Relaxed structures from a DFT study of these cases:
- the reaction Mn(OCH3)* + Cl* + CH3OH(g) → Mn(OCH3)2* + HCl(g) at a top Mn atom (originally bonded to 5 Cl) on MnCl2(10-14)
- the reaction Mn(OCH3)2* → Mn vacancy + Mn(OCH3)2(g) at a top Mn atom (originally bonded to 5 Cl) on MnCl2(10-14)
- the reaction Mn* + 2 Cl* → Mn vacancy + MnCl2(g) at a top Mn atom (originally bonded to 5 Cl) on MnCl2(10-14)
- the reaction Mn* + 2 Cl* + 2 CH3OH(g) → Mn vacancy + Mn(OCH3)2(g) + 2 HCl(g) at a top Mn atom (originally bonded to 5 Cl) on MnCl2(10-14)
- the etch reaction MnCl2(s) + 2 CH3OH(g) → Mn(OCH3)2(g) + 2 HCl(g) of bulk MnCl2 (R-3m)
- a top Mn atom (originally bonded to 5 Cl) carrying 1 OCH3 (the surface has 1 Cl fewer) on MnCl2(10-14)
- a top Mn atom (originally bonded to 5 Cl) carrying 2 OCH3 (the surface has 2 Cl fewer) on MnCl2(10-14)

They can include metastable forms and reference structures, such as a clean host or a free molecule. Learned potentials proposed many of the starting structures, and made any amorphous part.

A slab (2 C, 46 Cl, 6 H, 24 Mn and 2 O atoms, net moment 120 μB), relaxed in r2SCAN+rVV10 with the first 18 atoms held:
80
Lattice="13.1473 0 0 5.2802 12.0403 0 0 0 27.5" pbc="T T F"
Cl 13.055 0.14 6
Cl 2.979 2.147 6
Cl 6.051 4.154 6
Cl 9.121 6.161 6
Cl 12.193 8.168 6
Cl 15.264 10.174 6
Cl 8.175 0.903 6.336
Cl 11.246 2.909 6.336
Cl 14.317 4.916 6.336
Cl 4.241 6.923 6.336
Cl 7.312 8.93 6.336
Cl 10.383 10.937 6.336
Mn 10.707 0.38 6.488
Mn 13.779 2.386 6.488
Mn 3.703 4.393 6.488
Mn 6.774 6.4 6.488
Mn 9.845 8.407 6.488
Mn 12.916 10.414 6.488
Mn 8.016 1.133 8.835
Mn 11.088 3.14 8.833
Mn 14.168 5.155 8.831
Mn 4.095 7.158 8.836
Mn 7.167 9.168 8.837
Mn 10.226 11.164 8.837
Cl 10.516 0.658 8.922
Cl 5.547 1.568 8.881
Cl 13.59 2.677 8.921
Cl 8.613 3.584 8.908
Cl 3.524 4.68 8.922
Cl 11.681 5.596 8.887
Cl 6.599 6.678 8.926
Cl 14.757 7.599 8.907
Cl 9.671 8.674 8.927
Cl 4.686 9.597 8.879
Cl 12.733 10.686 8.926
Cl 7.756 11.604 8.856
Cl 13.01 0.152 11.315
Cl 2.987 2.192 11.315
Cl 7.952 1.216 11.4
Mn 5.459 1.654 11.443
Cl 11.033 3.236 11.402
Cl 6.051 4.139 11.411
Cl 14.102 5.241 11.4
Mn 11.618 5.692 11.425
Cl 9.11 6.155 11.445
Cl 4.044 7.254 11.4
Cl 12.203 8.176 11.445
Cl 7.114 9.273 11.398
Mn 4.642 9.713 11.439
Cl 15.276 10.166 11.41
Cl 10.147 11.255 11.399
Mn 7.651 11.765 11.424
Mn 8.55 3.652 11.47
Mn 14.72 7.681 11.47
O 2.142 0.076 13.46
Mn 13.12 0.397 13.781
Mn 2.708 2.19 13.781
Mn 5.808 4.325 13.847
Mn 15.198 10.464 13.845
Cl 5.305 1.78 13.947
Cl 11.543 5.811 13.917
Mn 8.971 6.299 13.896
Mn 12.124 8.359 13.896
Cl 4.59 9.902 13.943
Cl 8.411 3.809 13.98
Cl 14.631 7.876 13.98
Cl 10.716 0.642 14.318
Cl 3.453 4.487 14.314
H 7.615 10.202 14.264
H 9.096 11.177 14.276
Cl 6.607 6.553 14.372
Cl 12.836 10.626 14.371
C 8.013 11.208 14.405
O 13.969 2.084 14.473
Cl 9.821 8.44 14.655
H 12.228 3.152 14.843
H 13.725 4.094 14.93
C 13.274 3.124 15.155
H 7.791 11.534 15.428
H 13.314 2.961 16.236

A slab (2 C, 46 Cl, 6 H, 24 Mn and 2 O atoms, net moment 120 μB), relaxed in r2SCAN+rVV10 with the first 18 atoms held:
80
Lattice="13.1473 0 0 5.2802 12.0403 0 0 0 27.5" pbc="T T F"
Cl 13.055 0.14 6
Cl 2.979 2.147 6
Cl 6.051 4.154 6
Cl 9.121 6.161 6
Cl 12.193 8.168 6
Cl 15.264 10.174 6
Cl 8.175 0.903 6.336
Cl 11.246 2.909 6.336
Cl 14.317 4.916 6.336
Cl 4.241 6.923 6.336
Cl 7.312 8.93 6.336
Cl 10.383 10.937 6.336
Mn 10.707 0.38 6.488
Mn 13.779 2.386 6.488
Mn 3.703 4.393 6.488
Mn 6.774 6.4 6.488
Mn 9.845 8.407 6.488
Mn 12.916 10.414 6.488
Mn 7.985 1.135 8.827
Mn 11.059 3.202 8.792
Mn 14.185 5.18 8.829
Cl 10.486 0.684 8.903
Cl 5.511 1.541 8.94
Cl 13.588 2.702 8.904
Cl 8.576 3.589 8.869
Cl 3.53 4.645 8.923
Cl 11.703 5.629 8.879
Cl 6.616 6.619 8.919
Mn 4.125 7.14 8.861
Cl 14.81 7.608 8.934
Cl 9.71 8.65 8.92
Mn 7.202 9.1 8.874
Cl 12.748 10.683 8.928
Mn 10.225 11.138 8.869
Cl 4.759 9.572 9.04
Cl 7.741 11.531 9.051
H 12.902 0.287 10.154
C 12.794 0.481 11.221
Cl 11.014 3.27 11.335
Cl 7.995 1.21 11.392
Mn 8.522 3.679 11.422
Cl 6.02 4.077 11.433
Cl 14.127 5.196 11.385
Mn 11.667 5.705 11.446
Cl 9.155 6.14 11.409
Cl 4.103 7.106 11.423
Cl 10.241 11.162 11.445
H 11.731 0.485 11.476
H 13.221 1.457 11.455
Mn 5.486 1.565 11.51
Cl 2.954 1.942 11.526
Mn 14.802 7.635 11.508
Cl 12.293 8.163 11.452
Cl 7.29 8.986 11.454
Cl 15.483 10.086 11.542
Mn 4.85 9.519 11.67
Mn 7.723 11.443 11.692
O 5.604 11.497 11.975
H 10.649 1.827 13.698
Cl 8.474 3.812 13.934
Mn 5.909 4.293 13.885
Cl 11.552 5.785 13.949
Mn 9.036 6.349 13.861
Mn 12.179 8.343 13.907
Cl 5.466 1.761 14.005
Mn 2.868 2.168 13.972
Cl 14.649 7.697 14.008
Mn 15.394 10.216 14.024
Mn 5.24 11.906 14.043
Cl 4.694 9.406 14.177
Cl 7.821 11.678 14.214
O 16.376 11.938 14.337
H 9.299 0.945 14.431
Cl 13.635 2.25 14.36
Cl 3.564 4.433 14.449
Cl 6.693 6.51 14.43
Cl 9.83 8.562 14.421
C 10.376 1.124 14.487
Cl 13.024 10.54 14.487
H 10.603 1.586 15.452

A slab (2 C, 46 Cl, 6 H, 24 Mn and 2 O atoms, net moment 120 μB), relaxed in r2SCAN+rVV10 with the first 18 atoms held:
80
Lattice="13.1473 0 0 5.2802 12.0403 0 0 0 27.5" pbc="T T F"
Cl 13.055 0.14 6
Cl 2.979 2.147 6
Cl 6.051 4.154 6
Cl 9.121 6.161 6
Cl 12.193 8.168 6
Cl 15.264 10.174 6
Cl 8.175 0.903 6.336
Cl 11.246 2.909 6.336
Cl 14.317 4.916 6.336
Cl 4.241 6.923 6.336
Cl 7.312 8.93 6.336
Cl 10.383 10.937 6.336
Mn 10.707 0.38 6.488
Mn 13.779 2.386 6.488
Mn 3.703 4.393 6.488
Mn 6.774 6.4 6.488
Mn 9.845 8.407 6.488
Mn 12.916 10.414 6.488
Mn 7.979 1.135 8.823
Mn 11.057 3.207 8.792
Mn 14.189 5.19 8.82
Cl 10.481 0.689 8.893
Cl 13.599 2.726 8.892
Cl 8.575 3.589 8.898
Cl 3.542 4.659 8.93
Cl 11.699 5.63 8.896
Cl 6.618 6.61 8.929
Mn 4.134 7.149 8.869
Cl 14.814 7.61 8.915
Cl 9.693 8.635 8.928
Mn 7.187 9.087 8.89
Cl 12.743 10.671 8.922
Mn 10.228 11.122 8.865
Cl 5.509 1.531 8.953
Cl 4.754 9.576 9.024
Cl 7.75 11.514 9.045
H 12.98 0.317 10.047
C 12.846 0.532 11.107
H 11.779 0.546 11.336
H 13.272 1.509 11.337
Cl 11.044 3.243 11.337
Cl 8.001 1.157 11.377
Cl 14.156 5.199 11.377
Cl 15.396 10.127 11.421
Cl 10.238 11.112 11.444
Mn 5.515 1.515 11.521
Cl 3.001 1.916 11.543
Mn 8.556 3.617 11.455
Cl 6.055 4.039 11.544
Mn 11.683 5.66 11.465
Cl 9.161 6.095 11.518
Cl 4.105 7.166 11.455
Mn 14.794 7.646 11.475
Cl 12.278 8.123 11.464
Cl 7.216 8.975 11.496
Mn 4.771 9.606 11.688
Mn 7.74 11.418 11.677
O 5.631 11.561 11.893
O 4.367 9.918 13.764
Cl 8.6 3.608 13.948
Mn 12.181 8.294 13.92
Mn 15.359 10.254 13.875
Mn 18.356 11.949 13.923
Cl 5.481 1.607 14.035
Mn 2.924 2.119 13.992
Mn 6.044 4.093 14.013
Cl 11.666 5.726 13.982
Mn 9.152 6.157 13.982
Cl 14.734 7.733 13.979
Cl 7.74 11.583 14.215
Cl 13.715 2.273 14.294
Cl 12.977 10.49 14.431
Cl 10.766 0.435 14.454
Cl 3.694 4.35 14.541
H 4.531 7.956 14.465
Cl 9.835 8.429 14.489
H 6.017 8.92 14.561
C 4.931 8.951 14.672
Cl 6.871 6.234 14.784
H 4.69 9.219 15.706

A molecule (2 C, 6 H, 1 Mn and 2 O atoms, net moment 5 μB), relaxed in r2SCAN+rVV10:
11
pbc="F F F"
Mn 0.261 -0.135 0.198
O 0.685 -1.466 -0.937
C 0.669 -1.845 -2.281
H -0.281 -1.594 -2.771
H 1.476 -1.361 -2.845
H 0.809 -2.928 -2.364
O 0.137 1.044 1.553
C -0.755 1.889 2.216
H -1.682 1.373 2.498
H -0.292 2.268 3.134
H -1.026 2.755 1.598
